Calculated properties

[r2SCAN] YBiF6 in Fm-3m, #225: energy above hull (E_hull) = 117 meV atom⁻¹, cohesive energy (E_coh) = 4.89 eV atom⁻¹, mass density = 3.90 g/cm³, ΔEf with SOC = -3.354 eV atom⁻¹
[r2SCAN] Sc6MnIn2 in P-62m, #189: average Sc Bader charge = 1.25 e, average Mn Bader charge = -2.99 e, average In Bader charge = -2.25 e
[r²SCAN+rVV10] C14H10N2OS in Pc, #7: electron effective mass along [010] = 1.4 m_0, me* (13° from a*) = 2.9 m_0, electron effective mass at 13° from the c axis = 42 m_0
[r²SCAN+U] TlMg4Mn6O15 in R32, #155: total spin moment M_spin with spin–orbit coupling (SOC) = 21.00 μB per formula unit
[r²SCAN+U] PbFe3(PO4)(SO4)(OH)6 in R3m, #160: density-of-states mass of conduction electrons = 19 m_0, NC (300 K) = 2.1e+21 cm^-3, spacing of the two lowest conduction bands in the spin channel of the CBM = 0.04 eV, hole effective mass mp* = 8.6 m_0, mdh* = 6.9 m_0, Nv at 300 K = 4.5e+20 cm^-3
[r2SCAN] Sr4Th3UN8 in R-3m: volume = 17.7 A^3/atom
[r2SCAN] Ag7Zn2Al3 in P2/m: N(EF) = 0.27 per eV per atom
[r2SCAN] La2Ir2Sn in Immm, #71: interband imaginary permittivity ε″ at 0.5 eV = 48, interband imaginary permittivity ε″ at 0.75 eV = 29, interband imaginary permittivity ε″ at 1 eV = 25, interband imaginary permittivity ε″ at 1.25 eV = 22, interband imaginary permittivity ε″ at 1.5 eV = 27, interband imaginary permittivity ε″ at 2 eV = 14